r2SCAN meta-GGA run on Ga2ZnGeN4 (I-42m, No. 121) finished: volume = 11.3 Å³/atom
r2SCAN meta-GGA run on LiZnSc7Ge4Mo12S42 (P3, No. 143) finished: energy of formation = -1.17 eV/atom
r2SCAN+rVV10 run on Cs3AlBi2 intermetallic (C2/m, No. 12) finished: shear modulus = 5 GPa, Young's modulus = 14 GPa
strained cells' levels (r2SCAN, without spin-orbit coupling) run on half-Heusler BiNiY, temperature: 300, bands: hse06, carriers: holes, doping: 19 finished: holes' deformation potential = 2.2 eV